Simulation summary

Task: estimate the TM result for Al4Cu7CoMn4 [P-43m].
Answer: average DOS within approximately ±0.4 eV of the Fermi level 0.429 states/eV per atom, spin polarization P close to the Fermi level -20.06 % and highest spin moment of any atom 3.346 μB